formula, symmetry, method, ΔEf [eV/atom]
RuTi3, Immm, DFT (r2SCAN), -0.4
RbCsSe, P4/nmm, hybrid DFT (HSE06), -1.1